Task: estimate the r²SCAN+rVV10 result for Sc2CuAl [Fm-3m].
Answer: mean atomic volume 18.3 Å³/atom

Q: What does r²SCAN give for NaHg2O2Br [P6222]?
A: The total magnetic moment per atom is 0.00 μB/atom.

Q: What does r²SCAN+rVV10 give for ErOBr [P4/nmm]?
A: The ρ is 7.44 g/cm3 and the energy relative to the most stable decomposition products is -104 meV/atom.

Task: estimate the r²SCAN+rVV10 result for PdTe4Se3 [R-3m].
Answer: fraction of incident solar radiation absorbed by a flat surface 14 %, localised surface plasmon Q factor (−ε1/ε2) for 633 nm light 1.89, optical reflectivity at a wavelength of 633 nm 86 %, daylight transmittance at a film thickness of 10 nm 19 %, difference in %R between polarizations (λ = 633 nm) 2 points and imaginary part of the interband dielectric function averaged over 800–2500 nm 76.9

Q: What does r²SCAN give for PbBiO2Br [I4mm]?
A: The total magnetic moment per atom is 0.00 μB/atom.

Q: What does r²SCAN give for Ca2AgH6 [I4/mmm]?
A: The mean atomic volume is 10.4 Å³/atom.

Task: estimate the BEEF-vdW result for MgInN [P4/nmm] (compare: unasked).
Answer: E_f (BEEF-vdW) -0.340 eV per atom and BEEF-vdW ensemble spread in E_form 0.208 eV per atom

Q: What does PBEsol give for BiSn2Te4 [R-3m]?
A: The total magnetic moment per atom is 0.00 μB/atom.